Compound & Space group & Functional & Remark & net magnetic moment μ [μB per atom] \\
\hline
Er₂AgO₄ (erbium silver oxide) & Cmce & r²SCAN & 4f moments left out & 0.00 \\